Calculated properties

compound; space group; case; method; remark; result
Zr3MgN; Pm-3m; -; MS-PBEl; -; volume 18.5 Å³ per atom
NbGaSr2O6; Fm-3m; -; MACE-MPA-0+D3(BJ) (machine-learned potential); -; enthalpy of formation -2.89 eV atom⁻¹
SnGe12Si3; P3m1; -1.5% biaxial strain in the (0001) plane; PET-MAD-S 1.6 (machine-learned potential); -; frequency of the lowest Γ-point optical mode (negative values denote imaginary frequencies) 28.48 cm-1
ScS2; C2/m; cell parameters taken from LuS2; DFT-r2SCAN; -; static dielectric constant ε_0 15.8
HgMg3S2Te2; Cm; -; DFT-PBEsol; -; d_avg (Mg site to first-shell neighbours) 2.559 Å
CdSb2; I4_122; biaxially strained by +0.75% in the (110) plane; MACE-MPA-0 (machine-learned potential); -; "strain energy E_s 0.693 meV/atom; ⟨σ_∥⟩ (tension positive) 0.433 GPa"
Cd2Na2F4BrCl; I4mm; -; DFT-PBEsol; without LO-TO splitting; highest Γ-point phonon frequency 443 cm-1
V7Ge; Pm-3; -; DFT (LDA); -; average DOS within approximately ±0.2 eV of the Fermi level 0.967 states/eV per atom